* reaction Ni(CH2CHCH2)(Cp)* → Ni(cyclo[CCHCHCHCH])(CH2CHCH2)* + H* on Al-terminated NiAl(100): harmonic transition-state theory on RPBE//rev-vdW-DF2 (remark: an adsorbate's ring lies on the surface, and has nearly left its metal) log10 of the backward rate constant in site⁻¹ s⁻¹ at 300 °C and unit coverages -1.9
* the reaction SiH2I2* → SiHI2* + H* on Ni/Si-terminated NiSi(111) precovered with 1.3 iPr-amd per nm², 1.54 nm² cell, iPr-amd: N,N'-diisopropylacetamidinate: harmonic transition-state theory on optB88-vdW//rev-vdW-DF2 (remark: the same calculation in rev-vdW-DF2 missed its lab check on clean surfaces' barriers) log10 of the backward rate constant in site⁻¹ s⁻¹ at 300 °C and unit coverages 1.1
* reaction Pt(CH3)3(Cp)* → Pt(cyclo[CCHCHCHCH])(CH3)3* + H* on Pt(111): harmonic transition-state theory on rev-vdW-DF2 (remark: this method missed its lab check on barriers; an adsorbate's ring lies on the surface, and has nearly left its metal; a pose with a barely broken bond is lower; the barrier may be too low, as DFT didn't follow the whole path) log10 of the backward rate constant in site⁻¹ s⁻¹ at 300 °C and unit coverages -5.4
* N2O(ads) → N2(ads) + O(ads) on acetylacetonate-covered Rh(111) (1.9 ligands/nm²), 1.57 nm² cell, acac: acetylacetonate: harmonic transition-state theory on RPBE//rev-vdW-DF2 log10 of the backward rate constant in site⁻¹ s⁻¹ at 300 °C and unit coverages -10.1, log10 of the reactive sticking coefficient at 300 °C, neglecting site blocking by the layer -7.6
* SiHCl3* → SiHCl2* + Cl* step on Si-terminated Mo3Si(110) at a N(CH3)2 precoverage of 3.7 nm⁻², 1.35 nm² cell: harmonic transition-state theory on r2SCAN+rVV10//rev-vdW-DF2 (remark: the same calculation in rev-vdW-DF2 missed its lab check on clean surfaces' barriers; the layer rearranges into a higher form than its reference, and a lower one may exist; the barrier may be too high, as the path starts above the reactants' lowest state; the search may have missed a lower arrangement of the layer; a lower path may have been missed; DFT didn't follow the whole path) log10 of the backward rate constant in site⁻¹ s⁻¹ at 300 °C and unit coverages -5.1
* elementary step RuO(chd)(ads) → Ru(chd)(ads) + O(ads) on Ru(10-11), chd: 1,3-cyclohexadiene: harmonic transition-state theory on rev-vdW-DF2 (remark: this method missed its lab check on barriers; an adsorbate's ring lies on the surface, and has nearly left its metal) log10 of the backward rate constant in site⁻¹ s⁻¹ at 300 °C and unit coverages 7.3
* surface reaction SiH3I(a) → SiH3(a) + I(a) on the Si termination of HfSi(210) (unit cell axes b < c < a): harmonic transition-state theory on RPBE//rev-vdW-DF2 (remark: it probably has a faster way to split; no saddle was found on the path) log10 of the backward rate constant in site⁻¹ s⁻¹ at 300 °C and unit coverages 10.6, log10 of the reactive uptake coefficient per gas-surface collision at T = 300 °C 0.0
* the reaction SiH2I2* → SiHI2* + H* on Ru/Si-terminated CsCl-type RuSi(110) precovered with 3.1 PF3 per nm², 0.97 nm² cell: harmonic transition-state theory on RPBE//rev-vdW-DF2 log10 of the backward rate constant in site⁻¹ s⁻¹ at 300 °C and unit coverages 4.4, log10 of the reactive sticking coefficient at 300 °C, neglecting site blocking by the layer -13.5
* reaction CH4* → CH3* + H* on Si-terminated IrSi(011) (axes b < a < c) precovered with 8.9 CH3 per nm², 1.57 nm² cell: harmonic transition-state theory on rev-vdW-DF2 (remark: this method missed its lab check on clean surfaces' barriers; the layer has a lower arrangement that the search missed; counts from the reactant's rearranged layer; the top may be too high, as its layer is in a higher form than the reactant's) log10 of the backward rate constant in site⁻¹ s⁻¹ at 300 °C and unit coverages 1.2, log10 of the reactive sticking coefficient at 300 °C, neglecting site blocking by the layer -18.2
* TaN(10-11) surface reaction Ta(CH3O)4(NH3)* → Ta(CH3O)4(NH2)* + H* (ε phase, N-terminated slab): harmonic transition-state theory on rev-vdW-DF2 (remark: this method missed its lab check on barriers; a bond is so stretched that an adsorbate may be little more than its pieces) log10 of the backward rate constant in site⁻¹ s⁻¹ at 300 °C and unit coverages -4.1
* decomposition of chemisorbed or physisorbed HCO to surface-bound CH and O on Si/Ti-terminated Ti5Si3(0001): harmonic transition-state theory on rev-vdW-DF2 (remark: this method missed its lab check on barriers; the program warned about an electronic state; an adsorbed atom has sunk below the surface) log10 of the backward rate constant in site⁻¹ s⁻¹ at 300 °C and unit coverages -13.1
* Ir(CH2CHCH2)3(ads) → Ir(CH2CHCH2)2(CH2CHCH)(ads) + H(ads) on the Ir(111) surface: harmonic transition-state theory on RPBE//rev-vdW-DF2 log10 of the backward rate constant in site⁻¹ s⁻¹ at 300 °C and unit coverages -6.1, log10 of the reactive uptake coefficient per gas-surface collision at T = 300 °C -13.0
* surface reaction MoF5(ads) + SiI3(ads) → MoF4(ads) + SiFI3(ads) on Si-terminated Mo5Si3(110): harmonic transition-state theory on rev-vdW-DF2 (remark: this method missed its lab check on barriers; a lower minimum than the products' lies just after the saddle) log10 of the backward rate constant in site⁻¹ s⁻¹ at 300 °C and unit coverages 13.1
* splitting of surface-bound SiH2Cl2 into surface-bound SiH2Cl and Cl on the Co/Si-terminated (100) face of CoSi already carrying 4.3 PF3 adsorbates per square nanometer, 1.17 nm² cell: harmonic transition-state theory on RPBE//rev-vdW-DF2 (remark: the barrier may be too low, as DFT didn't follow the whole path) log10 of the backward rate constant in site⁻¹ s⁻¹ at 300 °C and unit coverages 1.4, log10 of the reactive sticking coefficient at 300 °C, neglecting site blocking by the layer -19.1
* reaction SiCl3F* → SiCl2F* + Cl* on Si-terminated ZrSi2(021) (axes c < a < b): harmonic transition-state theory on RPBE//rev-vdW-DF2 (remark: DFT didn't follow the whole path) log10 of the backward rate constant in site⁻¹ s⁻¹ at 300 °C and unit coverages -2.2, log10 of the reactive uptake coefficient per gas-surface collision at T = 300 °C -11.6
* the reaction SiBrN(CH3)2* → SiN(CH3)2* + Br* on Si/Ti-terminated C54-TiSi2(131) (axes a < b < c): harmonic transition-state theory on optB88-vdW//rev-vdW-DF2 (remark: the same calculation in rev-vdW-DF2 missed its lab check on barriers; an earlier saddle may be higher) log10 of the backward rate constant in site⁻¹ s⁻¹ at 300 °C and unit coverages 1.0
* dissociation of adsorbed N2O into adsorbed NO and N on N(CH3)2-precovered Mo(110) (4.5 N(CH3)2 per nm²), 1.12 nm² cell: harmonic transition-state theory on optB88-vdW//rev-vdW-DF2 (remark: the same calculation in rev-vdW-DF2 missed its lab check on clean surfaces' barriers; the layer rearranges into a higher form than its reference, and a lower one may exist; no saddle, as the path falls straight to the products) log10 of the backward rate constant in site⁻¹ s⁻¹ at 300 °C and unit coverages -8.4
* MoO(NH)Cl3_ads → MoOCl3_ads + NH_ads on Mo2N(001) (β phase, Mo/N surface termination): harmonic transition-state theory on RPBE//rev-vdW-DF2 log10 of the backward rate constant in site⁻¹ s⁻¹ at 300 °C and unit coverages 0.8
* the reaction SiBrI3* → SiI3* + Br* on Si-terminated hexagonal MoSi2(10-11): harmonic transition-state theory on optB88-vdW//rev-vdW-DF2 (remark: the same calculation in rev-vdW-DF2 missed its lab check on barriers; the surface itself rearranges; an adsorbate has partly split) log10 of the backward rate constant in site⁻¹ s⁻¹ at 300 °C and unit coverages -5.7
* the reaction Ru(CH3C(CH2)CH3)Cl(CO)3* → RuCl(CO)3* + CH3C(CH2)CH3* on Al/Ru-terminated RuAl(110): harmonic transition-state theory on r2SCAN+rVV10//rev-vdW-DF2 (remark: the same calculation in rev-vdW-DF2 missed its lab check on barriers; the barrier may be far too high, as the path may not begin at the reactant's lowest pose; the slab's lower magnetic state isn't used) log10 of the backward rate constant in site⁻¹ s⁻¹ at 300 °C and unit coverages -1.5
* SiH2Cl2* → SiH2Cl* + Cl* on Br-precovered, Si-terminated NbSi2(10-12) (6.5 Br/nm²), 1.53 nm² cell: harmonic transition-state theory on RPBE//rev-vdW-DF2 (remark: the surface itself rearranges; the layer rearranges into a higher form than its reference, and a lower one may exist; only an estimate, as no saddle converged) log10 of the backward rate constant in site⁻¹ s⁻¹ at 300 °C and unit coverages 6.4, log10 of the reactive sticking coefficient at 300 °C, neglecting site blocking by the layer -24.4
* elementary step SiH3Cl* → SiH2Cl* + H* on the Si termination of tetragonal WSi2(112) at 18.5 nm⁻² W precoverage, 1.24 nm² cell: harmonic transition-state theory on rev-vdW-DF2 (remark: this method missed its lab check on clean surfaces' barriers; an adsorbed state may be short-lived; the surface itself rearranges; the layer rearranges into a higher form than its reference, and a lower one may exist; the layer is metastable; only an estimate, as no saddle converged; may be too fast, as any rise to the separated fragments isn't counted; a reactant or product has no intact minimum) log10 of the backward rate constant in site⁻¹ s⁻¹ at 300 °C and unit coverages 1.1
* dissociation of adsorbed AlH(CH3)2 into adsorbed AlH(CH3) and CH3 on the Al/Rh-terminated RhAl(110) surface bearing 5.9 Cl atoms per nm², 1.01 nm² cell: harmonic transition-state theory on optB88-vdW//rev-vdW-DF2 (remark: the same calculation in rev-vdW-DF2 missed its lab check on clean surfaces' barriers; the layer rearranges into a higher form than its reference, and a lower one may exist; no saddle, and the path may rise further) log10 of the backward rate constant in site⁻¹ s⁻¹ at 300 °C and unit coverages 8.2, log10 of the reactive sticking coefficient at 300 °C, neglecting site blocking by the layer 0.0
* reaction SiH2Cl2* → SiH2Cl* + Cl* on Si-terminated CoSi2(111) precovered with 3.4 (EtCp) per nm², 1.49 nm² cell: harmonic transition-state theory on r2SCAN+rVV10//rev-vdW-DF2 (remark: the same calculation in rev-vdW-DF2 missed its lab check on clean surfaces' barriers; the layer rearranges into a lower form than its reference; the layer has a lower arrangement that the search missed; only an estimate, as no saddle converged) log10 of the backward rate constant in site⁻¹ s⁻¹ at 300 °C and unit coverages 0.1
* reaction RhCp(CO)2* → Rh(cyclo[CCHCHCHCH])(CO)2* + H* on Si-terminated MnP-type RhSi(011) (axes b < a < c): harmonic transition-state theory on optB88-vdW//rev-vdW-DF2 (remark: the same calculation in rev-vdW-DF2 missed its lab check on barriers; an adsorbate's ring lies on the surface, and has nearly left its metal) log10 of the backward rate constant in site⁻¹ s⁻¹ at 300 °C and unit coverages -2.5
* the reaction H2* + Cl* → HCl* + H* on Ni-terminated δ-Ni2Si(100) (axes b < a < c) precovered with 5.7 Cl per nm², 1.05 nm² cell: harmonic transition-state theory on optB88-vdW//rev-vdW-DF2 (remark: the same calculation in rev-vdW-DF2 missed its lab check on clean surfaces' barriers; an adsorbed state may be short-lived) log10 of the backward rate constant in site⁻¹ s⁻¹ at 300 °C and unit coverages 7.9
* the reaction dmap* → CH3N(CH2)CH2CH(CH3)O* + H* on Al/Cu-terminated θ-CuAl2(101), dmap: 1-dimethylamino-2-propoxide: harmonic transition-state theory on r2SCAN+rVV10//rev-vdW-DF2 (remark: the same calculation in rev-vdW-DF2 missed its lab check on barriers; the surface itself rearranges) log10 of the backward rate constant in site⁻¹ s⁻¹ at 300 °C and unit coverages 3.8
* decomposition of chemisorbed or physisorbed Hf(NH3)Br to surface-bound Hf(NH3) and Br on Hf/N-terminated HfN(100): harmonic transition-state theory on optB88-vdW//rev-vdW-DF2 (remark: the same calculation in rev-vdW-DF2 missed its lab check on barriers; a lower minimum than the products' lies just after the saddle) log10 of the backward rate constant in site⁻¹ s⁻¹ at 300 °C and unit coverages 12.5
* the reaction ScCp2Cl* + Si* → ScCp2* + SiCl* on Sc/Si-terminated ScSi(010) (axes c < a < b): harmonic transition-state theory on RPBE//rev-vdW-DF2 (remark: a bond is so stretched that an adsorbate may be little more than its pieces; no saddle, and the path may rise further) log10 of the backward rate constant in site⁻¹ s⁻¹ at 300 °C and unit coverages 0.4